| compound | space group | case | method | remark | result |
|---|---|---|---|---|---|
| ordered LiBr0.5Cl0.5 | No. 123 | - | RPBE+D3 | - | calculated band gap 5.73 eV |
| ZrSnSe4 | P-3m1 | In substituting for Sn, 1 in 4 | r2SCAN | doubtful: the moment doesn't fit the electron count, so bands are partly filled on this k-mesh | net spin moment of the cell 0.847 μB; largest spin moment on one atom 0.096 μB |
| Li | - | slab cut parallel to the (110) plane, about 7 Å thick, with Ca for the outermost Li | LDA | - | work function 2.28 eV |
| MoNb2S8W | No. 25 | V_Nb⁰ (site 2 of 2), 24-atom cell, from the pure elements | LDA | doubtful: it includes the strain energy of another functional's geometry | formation energy 5.98 eV |